First-principles data

With PET-OMat-S (machine-learned potential), we obtain for TaVSi2Sb2 (P4mm) (remark: without LO-TO splitting) a highest Γ-point phonon frequency of 353 cm⁻¹.
Calculations on Mn5Fe (P-62m) with HSE06 (remark: without LO-TO splitting) yield a highest Γ-point phonon frequency of 275 cm⁻¹.
Calculations on HfNiGa (I4mm, no. 107) with PBEsol yield a bulk modulus B0 of 150 GPa.
Calculations on Ga₃P₂As (I-4m2, no. 119) (-2% (001) biaxial strain) with HSE06 yield a calculated bandgap energy of 1.9 eV.
With r²SCAN, we obtain for SrLaPd2Sb2 (P-3m1) a mean atomic volume of 27 A^3/atom.
Calculations on cubic titanium monocarbide (uniaxial [111] strain of +1%) with HISS yield a calculated bandgap energy of 0.0 eV.
With PBEsol, we obtain for Zn2Sc6O (Fm-3m) (on the lattice of Mg2Sc6O) (remark: without LO-TO splitting) a highest Γ-point phonon frequency of 378 cm⁻¹.
Calculations on In₂AlGaS₄ (P1, no. 1) with r²SCAN (remark: without LO-TO splitting) yield a highest Γ-point phonon frequency of 466 cm⁻¹.
With r²SCAN, we obtain for Au3VTe4 (P-43m) a bulk modulus B0 of 30 GPa.
Calculations on CaRu2C2 (Fddd) with optB88-vdW yield an enthalpy of formation of -0.2 eV atom⁻¹.
With HSE06, we obtain for Cd₂AsI (I-42d, no. 122) (external pressure of 3 GPa) (remark: without LO-TO splitting) a highest Γ-point phonon frequency of 265 cm⁻¹.
Calculations on Cs₂CaH₂F₂ (I4/mmm, no. 139) (external pressure of 2 GPa) with PBEsol yield a static relative permittivity of 8.